We ran GGA-PBE on a neutral Mn vacancy (10-fold site) in Mg2Mn2N [P4/mmm] (30-atom cell) (remark: not the ground state; doubtful) and found that its total magnetic moment per cell is 29.18 μ_B.

When Cs2SnGeBrCl5 [Pmmm] is calculated with PET-OMat-S (machine-learned potential), the E_f is -1.52 eV per atom.

We ran PET-OMat-S (machine-learned potential) on CMgSnTe [R3m] and found that its bulk modulus B is 53 GPa.

We ran r2SCAN meta-GGA on a neutral missing Ir atom in IrSi2Ti [Pmc21] (32-atom cell) and found that its density of states within about 0.4 eV of the Fermi energy is 0.510 states/eV per atom.

When a (110)-oriented AgAu5 surface [C2/m] (8.2 Å film) is calculated with r2SCAN meta-GGA, the density of states within about 0.2 eV of the Fermi energy is 0.287 states/eV per atom.

When a neutral H interstitial in Hg4STe3 [Pmm2] (32-atom cell, from the pure elements) is calculated with PET-OMAD-S (machine-learned potential), the formation enthalpy is 0.14 eV.

We ran r2SCAN+rVV10 on a (110)-oriented Ni2TiW surface [P4/mmm] (3.7 Å film) and found that its work function is 4.17 eV.

We ran GGA-PBEsol on a substitutional F atom in a sheet of C (carbon) (under +3.2% of biaxial strain in its plane, 1 in 32) and found that its cell length a is 2.541 Å, its thickness t measured between outermost atomic centres is 1.527 Å, its average bond length at the dopant site (3 nearest neighbors) is 2.020 Å and its relative variation of the area per atom is 0.000 %.

When CSi3Sn2 [P3m1] is calculated with LAK, the density of states within about 0.4 eV of the Fermi energy is 0.101 states/eV per atom.

When a (001)-oriented Al2CoNi surface [P21] (4.6 Å film) is calculated with GGA-PBEsol, the average nearest-neighbour interatomic distance is 2.340 Å, the height difference between the highest and lowest nuclei in the film is 2.983 Å and the shortest interatomic distance d_min is 2.299 Å.

We ran DFT-LDA on a sheet of NiSnO2Cl2 [Pmm2] (1 layer) and found that its E_f is -1.10 eV per atom.

We ran r2SCAN meta-GGA on GeTeTh [I4/mmm] and found that its E_f is -1.14 eV per atom.

When AlGa5P6 [Pm] is calculated with optB88-vdW (remark: doubtful: it includes the strain energy of another functional's geometry), the E_f is -0.47 eV per atom.

When W on the Ta site in C2TaZr [R-3m] (6.25% W) is calculated with r2SCAN meta-GGA (remark: doubtful), the density of states within about 0.4 eV of the Fermi energy is 0.283 states/eV per atom.

We ran rigid-ion Morse (force field) on a (11-20)-oriented MgO4Zn3 surface [R3m] (6.5 Å film) and found that its specific surface energy is 1.28 J/m².

We ran GGA-PBE on Co substituting for Ni in NiCu2Al3 [P2/m] (1 in 4) and found that its density of states within about 0.4 eV of the Fermi energy is 0.242 states/eV per atom.

We ran PET-OMAD-S (machine-learned potential) on SnSi2Ge3C6 [Cm] and found that its E_f is 0.28 eV per atom.

We ran r2SCAN+SOC on a (101)-oriented Pb4Pt surface [P4/nbm] (4.4 Å film) and found that its work function is 3.90 eV.

When a (110)-oriented half-Heusler MnNiSb surface (4.1 Å film) is calculated with GGA-PBEsol, the work function is 4.46 eV.

When a (100)-oriented monoclinic cobalt monogermanide surface [C2/m] (17.1 Å film) is calculated with r2SCAN meta-GGA (remark: doubtful: it includes the strain energy of another functional's geometry), the specific surface energy is 1.84 J/m².

When a (100)-oriented C2N3Ti5 surface [C2/m] (4.4 Å film) is calculated with GGA-PBE, the average nearest-neighbour interatomic distance is 1.951 Å, the height difference between the highest and lowest nuclei in the film is 3.384 Å and the shortest interatomic distance d_min is 1.906 Å.

We ran r2SCAN meta-GGA on the (010) surface of Ni2GeSi [Pmc21] (11.5 Å film) and found that its work function is 4.40 eV.

We ran r2SCAN meta-GGA on a neutral missing O atom (next to 1 Al and 1 Ta) in Al2N4NbO2Ta [P1] (30-atom cell, from the pure elements) (remark: doubtful: it includes the strain energy of another functional's geometry) and found that its formation enthalpy is 6.21 eV.

When a neutral missing Ca atom in cubic perovskite calcium titanate (40-atom cell, from the pure elements) is calculated with GGA-PBE (remark: doubtful: it includes the strain energy of another functional's geometry), the formation enthalpy is 7.96 eV.